Simulation summary

At the PET-OMat-S+D3(BJ) (machine-learned potential) level, AsNaO4Zn (No. 82) shows a min. optical phonon freq. at Γ (imag. as negative) of 141.8 cm⁻¹, a lattice thermal conductivity (κ_xx + κ_yy + κ_zz)/3 at room temperature of 4.145 W/m-K, a 300 K lattice thermal conductivity (LTC) transverse to the c axis of 4.368 W/m-K, a c-axis phonon thermal conductivity κ_ph at room temperature of 3.699 W/m-K and an average κ_L at room temperature (isotopically pure) of 4.161 W/m-K.